{"formula": "Ba-substituted Pbca HfO2 (antipolar orthorhombic), Ba/(all cations) = 3.12%, compensating O vacancy site fraction = 1.56%", "case": "epitaxially strained to the (111) plane of the polar phase at -2% biaxial strain, in its own lowest-energy orientation, single Hf31BaO63 SQS", "xc": "r2SCAN+rVV10", "volume per cation site [Å³]": 32.59, "mean in-plane stress (positive if tensile) [GPa]": -7.0}
{"formula": "gas-phase dissociation Ge(OH)(Me-amd) → Ge(OH) + Me-amd", "case": "Me-amd: N,N'-dimethylacetamidinato", "xc": "ωB97M-V//ωB97X-D3(BJ)", "remark": "not checked against measurements", "bond dissociation energy at 0 K [eV]": 3.63}